Calculated properties

1. 4H-SiC in P63mc, N on C's site next to O on C's site, on the hexagonal site of C and the quasi-cubic site of C, net spin 1 μB at charge 0 and 0 μB at charge -1, in a metastable form at charge -1: HISS + one-dimensional multiphonon theory with HSE06 coupling (remark: one charge is never the lowest (negative U); such values missed their lab check badly, and real capture can be far faster) direct multiphonon electron capture cross-section at 300 K, charge state 0 1.2e-15 cm²